Simulation summary

compound & symmetry & case & method & remark & result \\
\hline
vacuum-separated Hf0.5Zr0.5O2 (112) slab containing 8 cation planes and constructed from the tetragonal structure (space group P42/nmc) & - & 2 O replaced (2 F for each) per 37 Å² surface cell per side, layer-by-layer Hf/Zr ordering, indices of the 3.6 × 3.6 × 5.2 Å bulk cell & PBEsol on r²SCAN+rVV10 geometries & not checked against measurements & surface energy (mean of both faces, relative to the crystal and free HF and H2O at 0 K) -0.55 J/m²; energy relative to the bulk monoclinic (P21/c) phase and free HF and H2O at 0 K -50.5 meV per cation; energy of the crystal that it was cut from relative to the bulk monoclinic (P21/c) phase 106.6 meV per cation; magnitude of the difference between its faces' vacuum levels 0.01 eV \\
freestanding (-101)-oriented monoclinic ZrO2 (P21/c) thin film with a thickness of 8 cation layers & - & double-sided H2O adsorption, 1 per side per 35 Å² cell & r²SCAN on r²SCAN+rVV10 geometries & the same calculation in r2SCAN+rVV10 missed its lab check & surface energy (mean of both faces, relative to the crystal and free H2O at 0 K) 0.68 J/m²; energy change from the bare film (per H2O taken up, negative if favorable) -1.744 eV \\
CoSi2 (cobalt disilicide) & - & (153)-oriented surface, fluorite-type, no reconstruction, stepped surface with (111) terraces ending in a full Si-Co-Si layer, edge termination ranked most stable by PBEsol at the midpoint of the chemical potential range, minimum coordination number 5 (on Si), 1 extra Si atom per period with respect to the crystal and its terraces & PBEsol & not checked against measurements & surface energy (chemical potentials midway between the pure elements' limits) 2.08 J/m² \\
WAl5 & P6322 & (10-12)-oriented surface, outer planes as cut: Al2/Al2/AlW/Al2 at depths of 0.0/0.5/1.0/1.5 Å & r²SCAN+rVV10//rev-vdW-DF2 & not checked against measurements & surface energy (at mid-range chemical potentials) 1.96 J/m² \\
7-cation-layer rutile (P42/mnm) TiO2(001) slab in vacuum & - & pristine surface & r²SCAN+rVV10 & not checked against measurements & surface energy (mean of both faces) 1.91 J/m²; magnitude of the difference between its faces' vacuum levels 0.00 eV \\
Ru (ruthenium) & P63/mmc & (30-32)-oriented surface, miscut from (10-11), no reconstruction, short first interlayer spacing on the terrace, lowest-energy step-edge termination (PBEsol), minimum coordination number 8 at Ru & r²SCAN+rVV10 on rescaled PBEsol geometries & not checked against measurements & surface energy 3.61 J/m² \\
unsupported 8-cation-layer (110) slab cleaved from ferroelectric o-HfO2 (Pca21) & - & polar axis along c, under +3% biaxial strain, clean surfaces & LDA on r²SCAN+rVV10 geometries & not checked against measurements & surface energy (mean of both faces, relative to the equally strained crystal) 1.71 J/m²; energy relative to the bulk monoclinic (P21/c) phase without strain 685.5 meV per cation; energy of the equally strained crystal that it was cut from relative to the bulk monoclinic (P21/c) phase without strain 168.4 meV per cation; magnitude of the difference between its faces' vacuum levels 0.00 eV \\
(110) slab in vacuum with 16 cation layers cleaved from bulk rock-salt GaN (space group Fm-3m) & - & pristine surface & r²SCAN on r²SCAN+rVV10 geometries & not checked against measurements & surface energy (mean of both faces) 0.73 J/m²; energy relative to the bulk wurtzite (P63mc) phase 1000.8 meV per cation; energy of the crystal that it was cut from relative to the bulk wurtzite (P63mc) phase 929.5 meV per cation; magnitude of the difference between its faces' vacuum levels 0.00 eV \\